DFT results

formula, space group, system, theory, "mean free path above which phonons carry half of the heat at room temperature (Boltzmann transport, machine-learned potential) [nm]"
lithium scandium oxide, I4_1/amd, temperature: 300, Boltzmann equation in PET-MAD (on a structure that the potential relaxed and DFT didn't), 21.6